At the r²SCAN level, the (110) facet of GdCu4In (F-43m) shows a surface energy of 1.5 J/m².
At the r2SCAN+rVV10 level, the (10-10) surface of MoTe (P63/m) shows a surface energy of 0.2 J/m².
According to r²SCAN, the (11-1) facet of Rb3YO3 (C2/m) has a surface energy of 0.3 J/m².
According to r2SCAN+rVV10, the (010) facet of Cu2GeSeS2 (Imm2) has a surface energy of 0.6 J/m².
According to r²SCAN, the (110) facet of Ta2TcOs (Fm-3m) has a surface energy of 2.7 J/m².
At the r²SCAN level, the (102) facet of zirconium diarsenide (ZrAs2) (Pnma) shows a surface energy of 1.1 J/m².
At the r²SCAN level, the (110) facet of Ca2GaPN4 (Pmn21) shows a surface energy of 0.6 J/m².
At the r²SCAN level, the (110) facet of CeRh2Au (Fm-3m) shows a surface energy of 1.1 J/m².
According to r²SCAN, the (110) surface of Ag2MgSiS4 (Pmn21) has a surface energy of 0.3 J/m².
At the r²SCAN level, the (001) facet of HfNb2C2 (Immm) shows a surface energy of 2.9 J/m².
At the r2SCAN+rVV10 level, the (023) surface of HgSnSe (Cmme) shows a surface energy of 0.4 J/m².
According to r²SCAN, the (40-41) facet of lanthanum(III) formate (La(HCO2)3) (R3m) has a surface energy of 0.4 J/m².